DFT results

crystal & space group & system & functional & lowest zone-center optical phonon frequency (negative if imaginary) [cm^-1] \\
\hline
C$_{12}$H$_{20}$CoN$_{2}$O$_{12}$ & C2/m, monoclinic & at p = 1.5 GPa & r²SCAN+rVV10 & -724.3 \\